Computed values

- ZrNiP [P6_3/mmc]: r2SCAN meta-GGA 11 component of the elastic stiffness tensor in Voigt notation 362 GPa, 12 component of the elastic stiffness tensor in Voigt notation 167 GPa, 13 component of the elastic stiffness tensor in Voigt notation 97.7 GPa, 33 component of the elastic stiffness tensor in Voigt notation 265 GPa, 44 component of the elastic stiffness tensor in Voigt notation 107 GPa
- SrIrIn2 [Cmcm]: r2SCAN meta-GGA 44 component of the elastic stiffness tensor in Voigt notation 32.3 GPa, 55 component of the elastic stiffness tensor in Voigt notation 58.8 GPa, 66 component of the elastic stiffness tensor in Voigt notation 28.9 GPa
- BaCu(SeO3)2 [Pmn2_1]: r2SCAN meta-GGA 11 component of the elastic stiffness tensor in Voigt notation 77.0 GPa, 12 component of the elastic stiffness tensor in Voigt notation 33.2 GPa, 13 component of the elastic stiffness tensor in Voigt notation 33.3 GPa, 22 component of the elastic stiffness tensor in Voigt notation 51.6 GPa, 23 component of the elastic stiffness tensor in Voigt notation 29.5 GPa, 33 component of the elastic stiffness tensor in Voigt notation 92.9 GPa
- Cu9SbAs2S12 [I-42m]: r2SCAN meta-GGA 11 component of the elastic stiffness tensor in Voigt notation 108 GPa, 12 component of the elastic stiffness tensor in Voigt notation 65.6 GPa, 13 component of the elastic stiffness tensor in Voigt notation 66.6 GPa, 33 component of the elastic stiffness tensor in Voigt notation 107 GPa, 44 component of the elastic stiffness tensor in Voigt notation 46.5 GPa, 66 component of the elastic stiffness tensor in Voigt notation 46.6 GPa